r²SCAN+rVV10 run on AlN(0001) face with θ_OH = 3/4 and θ_H2O = 1/4 on the topmost Al sites, etch step *Al + *OH + HCl(g) → *Al-Cl + H2O(g) (HCl turning OH into H2O), 1.00 nm² surface cell (remark: other bonds change too; the polar slab has an unscreened field; the saddle covers only a later part of the step; the saddle may be that of another motion; the surface is metastable, as it has a lower form) finished: Al-Cl distance at the transition state (a bond that the reaction forms) = 3.79 Å, O-H distance at the transition state (a bond that the reaction forms) = 1.04 Å, scissile Cl–H bond length in the transition structure = 1.80 Å, scissile O–Al bond length in the transition structure = 1.82 Å